First-principles data

In at the Σ17 (530)[001] STGB in bcc Mo, Mo substitutional site, 3.0 Å off the boundary plane, 1 solute/0.87 nm² by r²SCAN (remark: this method missed its lab check) -> segregation energy ΔE_seg from a bulk Mo substitutional site (negative if bound) -0.66 eV